DFT results

crystal, symmetry, system, method, remark, result, experiment
HoNbB4, P6/mmm, -, r2SCAN, -, density 8.09 g/cm³; energy above competing phases -92 meV/atom; states at Fermi level 0.16 per eV per atom, -
Au3MoTe3, "Pm, No. 6", -, PBEsol, -, bulk modulus 71 GPa, -
TlPb4LaSe6, I41/amd, "temperature: 600, bands: hse06, carriers: holes, doping: 19", r2SCAN's bands fitted to HSE06's (with spin-orbit coupling), -, "band gap of the bands used, in HSE06 with spin-orbit coupling 0.28 eV", -
ZrMo2O8, C2/c, -, vdW-DF3-opt2, -, density 4.93 g/cm³; energy above competing phases 20 meV/atom, "density = 4.771 g/cm³ (monoclinic, powder, X-ray density, X-ray diffraction)"
CuAs2, "Pca21, No. 29", temperature: 300, r2SCAN, -, lattice thermal conductivity along c at 300 K by the Boltzmann equation in r2SCAN 1.40 W/(m K), -
CaHfTeO6, "P312, No. 149", -, r2SCAN, -, density 6.00 g/cm³; energy above competing phases 32 meV/atom; cohesive energy 5.63 eV/atom, -
AgScSe2(101) slab, "I41/amd, No. 141", -, r2SCAN, -, ionization energy 4.8 eV, -
Ag2CdGeTe4, "I-4m2, No. 119", -, HSE06, -, calculated band gap 0.0 eV, -
ordered ScSe0.75S0.25, "Cmmm, No. 65", spin-orbit: if heavy, linear response in r2SCAN, -, electron-phonon coupling λ 0.53, -
ZnGa2GeAs4, I-42m, -, r2SCAN, -, bulk modulus 71 GPa, -
K2Li4Lu4O9, "C2/m, No. 12", -, HSE06, -, static dielectric constant 14, -
ScTaB4, "Pbam, No. 55", -, r2SCAN, -, volume 10 Å³ per atom, -
Ti2TlC(10-12) slab, "P63/mmc, No. 194", -, r2SCAN, -, work function 3.4 eV, -
ScSbS3, "Pnma, No. 62", -, r2SCAN, -, shear modulus 21 GPa; Young's modulus 51 GPa, -
2H-WTe2, -, temperature: 300, r2SCAN+D4, -, lattice thermal conductivity along c at 300 K by the Boltzmann equation in r2SCAN 1.50 W/(m K), -
Ca9Pd, "P-3m1, No. 164", -, r2SCAN, -, formation energy -0.1 eV per atom, -
Te4S, C2, -, HSE06, -, calculated band gap 1.0 eV, -
CoSn3F3, Im-3, -, r2SCAN+rVV10, -, density 6.70 g/cm³; energy above competing phases -3 meV/atom; cohesive energy 4.12 eV/atom, -
(BF3)(SeOF2)(CF4)2(101) slab, "P1, No. 1", -, r2SCAN+D4, -, surface energy 0.0 J/m², -
Hf4AsN4Br2, "R-3m, No. 166", -, r2SCAN+D4, -, shear modulus 28 GPa; Young's modulus 75 GPa, -
LiCr(CO3)2, "R-3, No. 148", -, r2SCAN+U, the magnetic order is undecided, magnetic moment 0.3 μB per atom, -
La4AlS3, "Pm-3m, No. 221", -, PBEsol, -, formation energy -1.7 eV per atom, -
Pb2ScNbO6, "R3, No. 146", -, "r2SCAN with independent particles and HSE06's gap, at 589 nm", -, "birefringence at 589 nm, if that lies below the direct gap 0.047; refractive index at 589 nm, if that lies below the direct gap 2.46", -
BiTeI, "R-3m, No. 166", "temperature: 600, bands: hse06, carriers: electrons, doping: 19", "AMSET without the carriers' screening of phonons (r2SCAN's bands fitted to HSE06's, with spin-orbit coupling)", -, mobility of electrons at 600 K by AMSET 26 cm²/(V s); mobility of electrons at 600 K by AMSET along the second-best axis 38 cm²/(V s); share of polar phonons in the pure crystal's scattering of electrons at 600 K 94 %; rate at which polar phonons scatter electrons in the pure crystal at 600 K 173.0 per ps; mobility with 10¹⁹ electrons per cm³ at 600 K by AMSET 24 cm²/(V s); conductivity with 10¹⁹ electrons per cm³ at 600 K by AMSET 38 S/cm, -